DFT results

| Compound | Symmetry | experimental value | Functional | Calculated bandgap energy [eV] |
|---|---|---|---|---|
| technetium | Pm-3n | Tc (hcp, P63/mmc): band gap 0 eV (a metal, no gap) | r2SCAN | 0.00 |